Computed values

Q: What does HSE06@PBE give for Na2PdF6 (space group Fm-3m)?
A: The calculated lowest direct bandgap is 4.285 eV.

Task: estimate the HSE06@PBE result for Na2GaAlO4 (space group C2/m).
Answer: calculated lowest direct bandgap 5.784 eV

Task: estimate the HSE06@PBE result for Cd4HgZnSe6 (space group Cm) (at 4 GPa).
Answer: calculated lowest direct bandgap 1.181 eV

Q: What does LDA give for α-Ge3N4 (+1% biaxial strain in the (0001) plane, other dimensions held)?
A: The calculated lowest direct bandgap is 2.255 eV.